Crystal, Method, Remark, Result
magnesium iodide/tungsten ditelluride vdW heterojunction, r2SCAN+rVV10 with HSE06 band edges, this method failed a lab check: barrier for holes, hole barrier from the lower sheet into the upper 2.07 eV
cadmium fluoride (110) (Fm-3m)/calcium titanate (100) (Pnma), r2SCAN+rVV10, -, work of separation 1.33 J/m²; shortest distance across 2.03 Å; interface dipole -1.10 eV
Fm-3m Mg2Si(111) on Pna21 BeSiN2(010), r2SCAN+rVV10, -, work of separation 1.30 J/m²; shortest distance across 1.99 Å; interface dipole -1.68 eV
nickel ditelluride/bismuth oxychloride monolayer contact, r2SCAN+rVV10, -, unrelaxed work of separation 0.230 J/m²; spacing 3.39 Å; work function of the contact 4.66 eV; change of vacuum level on adding the sheet -0.00636 eV
F-43m GaAs(110) on I-42d CdSiAs2(110), r2SCAN+rVV10 with HSE06 band edges, -, valence offset (film less substrate) 0.219 eV; conduction offset (film less substrate) 0.0713 eV
WSi3 gate on a-HfSiO4, r2SCAN with HSE06 band edges, a learned potential made the glass; doubtful, hole barrier 4.40 eV
nickel(001)/Ca-terminated calcium stannate (010) (orthorhombic perovskite structure), r2SCAN+rVV10, this method failed a lab check: a work of adhesion's change between two substrates, work of separation 1.37 J/m²; work of adhesion (at most twice the metal's surface energy) 1.37 J/m²; contact angle 122 degrees
VNi3(001) (I4/mmm)/tantalum nitride (100) (Fm-3m), r2SCAN+rVV10, -, work of separation 3.56 J/m²; shortest distance across 1.89 Å; contact potential 1.65 eV
Pnma Ca2Sn(100) on R-3c Al2O3(01-12), r2SCAN+rVV10, -, work of separation 1.20 J/m²; shortest distance across 2.21 Å; interface dipole -0.630 eV
carbon monofluoride/hafnium trisulfide vdW heterojunction, HSE06 with r2SCAN's spin-orbit shift, -, computed lower sheet's gap 1.94 eV; computed upper sheet's gap 4.91 eV
"holmium arsenide (100) (Fm-3m)/copper(111) (Fm-3m), lattice match 3", r2SCAN+rVV10, -, work of separation 1.89 J/m²; shortest distance across 2.40 Å; contact potential -0.925 eV
pentatungsten trisilicide (110) (I4/mcm)/hafnium oxide (10-1) (P21/c), r2SCAN+rVV10, this method failed a lab check: work of separation, work of separation 2.09 J/m²
silver(111)/zinc oxide (11−20) (wurtzite structure), r2SCAN+rVV10, this method failed a lab check: a work of adhesion's change between two substrates, work of separation 1.09 J/m²; work of adhesion (at most twice the metal's surface energy) 1.09 J/m²; contact angle 96.9 degrees
Fm-3m Ag(110) on P-4m2 InGaAs2(100) [zincblende (110)], r2SCAN+rVV10, this method failed a lab check: work of separation, work of separation 1.30 J/m²
palladium disulfide (001) (Pbca)/germanium(100) (Fd-3m), r2SCAN+rVV10, -, work of separation 0.955 J/m²; shortest distance across 2.50 Å; interface dipole 0.489 eV
"platinum(100) (Fm-3m)/strontium titanate (100) (Pm-3m), lattice match 4", r2SCAN+rVV10, this method failed a lab check: work of separation, work of separation 1.53 J/m²
lead selenide (110) (Fm-3m)/calcium pyrotantalate (110) (Fd-3m) junction, r2SCAN+rVV10 with HSE06 band edges, -, valence offset (film less substrate) 2.81 eV; conduction offset (film less substrate) -0.587 eV
Al0.9375Ga0.0625As0.375Sb0.625/gallium antimonide interface (substrate: GaSb(001)), HSE06 + SOC, -, electron barrier from the first layer into the second -0.171 eV; hole barrier from the first layer into the second -0.545 eV; computed first layer's gap 1.30 eV; computed second layer's gap 0.589 eV
titanium ditelluride (0001) (P-3m1)/AlGaAs2(112) (P-4m2) [zincblende (110)], r2SCAN+rVV10, this method failed a lab check: work of separation, work of separation 0.253 J/m²
barium telluride (100) (Fm-3m)/platinum diphosphide (100) (Pa-3) junction, r2SCAN+rVV10 with HSE06 band edges, -, valence offset (film less substrate) -0.507 eV; conduction offset (film less substrate) -0.220 eV
thallium(0001)/Hf-terminated strontium hafnate (010) (orthorhombic perovskite structure), r2SCAN+rVV10 with HSE06 band edges, -, electron barrier 2.22 eV
zirconium germanate (001) (I41/a)/germanium(111) (Fd-3m) junction, r2SCAN+rVV10 with HSE06 band edges, -, valence offset (film less substrate) -4.06 eV; conduction offset (film less substrate) 1.09 eV
CuBS2(110) (I-42d)/copper indium diselenide (110) (I-42d), r2SCAN+rVV10, -, work of separation 0.328 J/m²; shortest distance across 2.54 Å; interface dipole -0.412 eV
Mo0.75W0.25Te2 on WS2, r2SCAN+rVV10 with HSE06 band edges, this method failed a lab check: barrier for holes, hole barrier from the lower sheet into the upper -0.845 eV